Computed values

Compound	Symmetry	Method	Magnetic moment [μB per atom]
MoMnRhSi	F-43m, cubic	r2SCAN meta-GGA	0.52
RaFeF6	C2/m, monoclinic	r2SCAN+U	0.50
TlAg2RuF8	P2/m, monoclinic	r2SCAN meta-GGA	0.00
Ce2Rh3Bi5	Cmc21, orthorhombic	r2SCAN meta-GGA	0.02
VCr2Ga2	C2/m, monoclinic	r2SCAN meta-GGA	0.00
ScZr2Fe3	P4/mmm, tetragonal	r2SCAN meta-GGA	0.00
Ba9Mg4H	I4/m, tetragonal	r2SCAN meta-GGA	0.00
EuPdSb	Pnma, orthorhombic	r2SCAN meta-GGA	0.00
Sr4YTi5O15	C2/m, monoclinic	r2SCAN+U	0.04
Li3PaNp3S8	R-3m	r2SCAN meta-GGA	0.00
Fe7Al	I4/mmm	r2SCAN meta-GGA	2.20
CrNbSe4	P2/m, monoclinic	r2SCAN+rVV10	0.00